HISS gives the (100) facet of LuCo2Ge2 in #139 (3.9 Å film) a density of states within about 0.2 eV of the Fermi level of 0.505 states/eV per atom.